Simulation summary

aluminum substituting for gallium together with added fluorine near the amorphous HfO2/amorphous InGaZnO4 interface (in the amorphous InGaZnO4, 1.0 Å away from interface 1) was studied in r²SCAN (remark: one site in one model; not checked against measurements), where its binding energy (positive if bound) relative to interstitial F 5.0 Å into the amorphous InGaZnO4, Fermi level at the CBM of amorphous InGaZnO4 equals -0.27 eV.